DFT results

## Ba5Pd6 (Cmmm)
r²SCAN results
mean Ba Bader volume: 28.8 Å^3
mean Pd Bader volume: 29.7 Å^3

## K2TcF6 (P-3m1)
r²SCAN results
mean K Bader volume: 18.4 Å^3
mean Tc Bader volume: 10.4 Å^3
mean F Bader volume: 14.3 Å^3

## Ca2Pd4Ge3Bi (P-4m2)
r²SCAN results
mean Ca Bader volume: 14.5 Å^3
mean Pd Bader volume: 22.3 Å^3
mean Ge Bader volume: 19.5 Å^3
mean Bi Bader volume: 25.6 Å^3

## BaLaAuTe2Se (Cmcm)
r2SCAN+rVV10 results
mean Ba Bader volume: 27.8 Å^3
mean La Bader volume: 22.2 Å^3
mean Au Bader volume: 26.2 Å^3
mean Te Bader volume: 40.9 Å^3
mean Se Bader volume: 30.3 Å^3

## MgIrCu (Imma)
r²SCAN results
mean Mg Bader volume: 5.9 Å^3
mean Ir Bader volume: 25.2 Å^3
mean Cu Bader volume: 14.0 Å^3

## Ag2Nb4O7(SeO3)4 (P-1)
r²SCAN results
mean Ag Bader volume: 19.0 Å^3
mean Nb Bader volume: 9.2 Å^3
mean Se Bader volume: 15.8 Å^3
mean O Bader volume: 14.5 Å^3

## Cs2TaCl6 (Fm-3m)
r2SCAN+rVV10 results
mean Cs Bader volume: 35.3 Å^3
mean Ta Bader volume: 12.1 Å^3
mean Cl Bader volume: 30.5 Å^3

## CsRbIn2Br8 (I-4)
r2SCAN+rVV10 results
mean Cs Bader volume: 37.5 Å^3
mean Rb Bader volume: 29.0 Å^3
mean In Bader volume: 18.1 Å^3
mean Br Bader volume: 42.4 Å^3

## YSc5P6 (C2/m)
r²SCAN results
mean Y Bader volume: 14.2 Å^3
mean Sc Bader volume: 10.7 Å^3
mean P Bader volume: 27.7 Å^3

## SnGeSe2 (Pmc2_1)
r2SCAN+rVV10 results
mean Sn Bader volume: 23.5 Å^3
mean Ge Bader volume: 20.4 Å^3
mean Se Bader volume: 28.7 Å^3

## SrCu4Au8 (I4/mmm)
r²SCAN results
mean Sr Bader volume: 16.6 Å^3
mean Cu Bader volume: 11.7 Å^3
mean Au Bader volume: 19.7 Å^3

## Zr3TiCo3 (C2/m)
r²SCAN results
mean Zr Bader volume: 15.3 Å^3
mean Ti Bader volume: 11.2 Å^3
mean Co Bader volume: 19.3 Å^3